DFT results

At the LAK on r²SCAN geometries level, an O atom (bonded to 1 Ga and 2 Zn; 3.65 Å from the defect) at interstitial H (charge +1; as a hydroxyl; nearest metals In at 2.5 Å, Zn at 2.6 Å, In at 2.6 Å, Zn at 2.7 Å and Ga at 2.9 Å) in low-density amorphous InGaZnO<sub>4</sub> (5.53 g/cm³) (remark: such values missed their lab check; a learned potential made the glass; includes a lasting rearrangement of the glass; the sign means little, as η is near 1) shows a quadrupole coupling C_Q of ¹⁷O of -4.64 MHz.